Calculated properties

1. wurtzite AlAs: DFT (LDA) highest Γ-point phonon frequency of the simulation cell 364.2 cm⁻¹
2. ordered GaSe0.5S0.5, nanosheet: MACE-MPA-0 (machine-learned potential) highest Γ-point phonon frequency of the simulation cell 302.8 cm⁻¹